crystal, method, remark, result
"glassy Zr–Hf–La–O–N (20.6 at.% Zr, 15.6 at.% Hf, 2.7 at.% La, 30.6 at.% O and 30.6 at.% N)", r²SCAN+rVV10, a learned potential made the glass, isochoric specific heat capacity from harmonic phonons at 500 K 0.376 J/g·K; isochoric specific heat capacity from harmonic phonons at 600 K 0.388 J/g·K
amorphous C35B30N24Si11 at 2.765 g/cm³, r²SCAN+rVV10, a learned potential made the glass, isochoric specific heat capacity from harmonic phonons at 100 K 0.139 J/g·K; isochoric specific heat capacity from harmonic phonons at 150 K 0.302 J/g·K; isochoric specific heat capacity from harmonic phonons at 200 K 0.476 J/g·K; isochoric specific heat capacity from harmonic phonons at 250 K 0.644 J/g·K; isochoric specific heat capacity from harmonic phonons at 300 K 0.798 J/g·K; isochoric specific heat capacity from harmonic phonons at 400 K 1.05 J/g·K
melt-quenched amorphous NiHfSi (atomic ratio Ni:Hf:Si = 66:28:6), r2SCAN meta-GGA, a learned potential made the glass, isochoric specific heat capacity from harmonic phonons at 100 K 0.171 J/g·K; isochoric specific heat capacity from harmonic phonons at 150 K 0.217 J/g·K; isochoric specific heat capacity from harmonic phonons at 200 K 0.239 J/g·K; isochoric specific heat capacity from harmonic phonons at 250 K 0.251 J/g·K; isochoric specific heat capacity from harmonic phonons at 300 K 0.258 J/g·K; isochoric specific heat capacity from harmonic phonons at 400 K 0.265 J/g·K
glassy GeAsSe (atomic ratio Ge:As:Se = 28:21:51), r²SCAN+rVV10, a learned potential made the glass, isochoric specific heat capacity from harmonic phonons at 500 K 0.320 J/g·K; isochoric specific heat capacity from harmonic phonons at 600 K 0.322 J/g·K